Crystal & Theory & VBO (CsCuO − HfO$_2$) [eV] & CBO (CsCuO − HfO$_2$) [eV] \\
\hline
CsCuO(100)/HfO$_2$(001) (Pbca) heterointerface & r²SCAN+rVV10 with HSE06 band edges & 2.84 & -0.977 \\